{"formula": "amorphous Ta2O5 with 4.7 OH per nm²", "case": "O atom (in C2H6AlO; bonded to H and Al) of the adsorbed product of the step O-AlEt2* + H2O → O-AlEt(OH)* + C2H6 (earlier: AlEt3 monomer binds at O-H and loses Et as C2H6), coverage 0.79 per nm²", "xc": "PBEsol ΔSCF on r2SCAN+rVV10 geometries", "remark": "not checked against measurements; one small patch, and a learned potential made the glass; the surface is metastable, as it has a lower form; the product may have lower forms", "O 1s binding energy shift relative to O bonded to 2 H in gas-phase H2O [eV]": -4.76}
{"formula": "clean β-Si3N4(0001) surface", "case": "O atom (bonded to C, and to Si of the surface; O-C 1.33 Å, O-surface Si 1.71 Å; one of 2 alike) of intact adsorbed dicobalt hexacarbonyl tert-butylacetylene, 0.67 nm⁻² coverage", "xc": "HSE06 ΔSCF on r2SCAN+rVV10 geometries", "remark": "not checked against measurements; the surface is metastable, as it has a lower form; partly dissociated, with a bond stretched by over 18%; at best metastable, as a reacted form is lower; a bond of the surface opens; less sure, as electrons probably drifted into a level that the hole pulls down", "core-level O 1s binding-energy shift (relative to O bonded to C in gaseous CCTBA) [eV]": -2.00}
{"formula": "In-Ga-Zn oxide (amorphous, 3:1:1 metal atomic ratio)", "case": "O atom (neighbours Zn at 1.89 Å (which has 4 O), In at 2.19 Å (6 O), In at 2.21 Å (5 O), In at 2.27 Å (5 O); 3.0 Å from the defect) at an O vacancy (charge 0; the missing O was bonded to 3 In and 1 Zn; nearest metals In at 2.0 Å, In at 2.1 Å, Zn at 2.5 Å, In at 2.7 Å and Zn at 2.9 Å)", "xc": "r2SCAN ΔSCF", "remark": "not checked against measurements; a learned potential made the glass; it may ionize in a larger cell", "O 1s core-level binding energy shift relative to the O average in the defect-free film [eV]": -0.25}
{"formula": "hydroxylated β-Ga2O3(010) surface with 5.8 terminal and 5.8 bridging OH groups per nm²", "case": "O atom (in CH4GaO; bonded to H and Ga, and to Ga of the surface; accepting an H bond from O) of the adsorbed product of the step O-GaMe2* + H2O → O-GaMe(OH)* + CH4 (earlier: GaMe3 binds at O-H and loses Me as CH4), 0.73 nm⁻² coverage", "xc": "r2SCAN ΔSCF on r2SCAN+rVV10 geometries", "remark": "not checked against measurements; the product may have lower forms", "O 1s binding energy shift relative to O bonded to 2 H in gas-phase H2O [eV]": -2.61, "initial-state term of ΔEB(O 1s) relative to O attached to 2 H in H2O gas [eV]": 0.50, "final-state relaxation contribution to the O 1s chemical shift from oxygen bonded to 2 hydrogen atoms in the free H2O molecule [eV]": -3.11}
{"formula": "amorphous indium zinc oxide with an atomic In:Zn ratio of 1:2", "case": "O atom (of those within 4 Å) whose 1s level changes most at an O vacancy holding one H (charge +1)", "xc": "HSE06 ΔSCF on r2SCAN geometries", "remark": "not checked against measurements; a learned potential made the glass; without the cell's charged background, about 0.2 eV higher per unit of positive charge; some sites include a lasting rearrangement of the glass", "site-averaged O 1s CLS (21 sites, site BE minus mean O BE in the defect-free film) [eV]": 0.07, "O 1s core-level binding energy shift relative to the O average in the defect-free film (minimum over 21 sites) [eV]": -0.91, "O 1s core-level shift (CLS) from the mean O 1s BE of the defect-free film, maximum across 21 sites [eV]": 0.47, "ΔBE(O 1s) vs. the defect-free film's O mean, avg. of the 4 sites bonded to 2 In + 1 Zn [eV]": -0.14, "ΔBE(O 1s) vs. the defect-free film's O mean, avg. of the 7 sites bonded to 2 In + 2 Zn [eV]": 0.09, "ΔBE(O 1s) vs. the defect-free film's O mean, avg. of the 5 sites bonded to 1 In + 3 Zn [eV]": 0.24}
{"formula": "In-Ga-Zn oxide (amorphous, 1:3:2 metal atomic ratio)", "case": "O atom (of a hydroxyl; neighbours Ga at 1.83 Å (which has 4 O), Zn at 1.92 Å (4 O); H at 0.981 Å; 0.98 Å from the defect) at interstitial H (charge +1; as a hydroxyl; nearest metals Ga at 2.4 Å, Zn at 2.6 Å, Ga at 2.7 Å, Ga at 2.9 Å and Zn at 3.0 Å)", "xc": "HSE06 ΔSCF on r2SCAN geometries", "remark": "a learned potential made the glass; without the cell's charged background, about 0.2 eV higher per unit of positive charge", "O 1s core-level binding energy shift relative to the O average in the defect-free film [eV]": 1.74}
{"formula": "clean (-111) face of HfO2 in the monoclinic phase", "case": "O atom (bonded to C, and to Hf of the surface; O-C 1.27 Å, O-surface Hf 2.20 Å) of intact adsorbed dicobalt hexacarbonyl tert-butylacetylene, 0.76 nm⁻² coverage", "xc": "r2SCAN ΔSCF on r2SCAN+rVV10 geometries", "remark": "not checked against measurements; at best metastable, as a reacted form is lower", "core-level O 1s binding-energy shift (relative to O bonded to C in gaseous CCTBA) [eV]": -3.05, "initial-state part of the O 1s shift (relative to O bonded to C in gaseous CCTBA) [eV]": -1.87, "final-state (screening) part of the O 1s shift (relative to O bonded to C in gaseous CCTBA) [eV]": -1.18}
{"formula": "TiN(001)/a-ZrO2/TiN(001) stack with 5.2 extra O atoms per nm²", "case": "O atom (bonded to 2 Zr at 1.96 to 2.11 Å with an angle of 120°; 1.4 Å from the defect's centre; 4.3 Å into the amorphous ZrO2 from the electrode's outer plane) at an O vacancy (4.1 Å into the amorphous ZrO2 from the electrode's outer plane) in a stack", "xc": "LAK ΔSCF on r2SCAN geometries", "remark": "atoms' shifts narrowly missed their lab check; one small model of the interface; includes a wider rearrangement of the stack; atoms move off their sites; a lower structure may be missing", "defect-induced shift in the O 1s binding energy of the same atom [eV]": 0.48}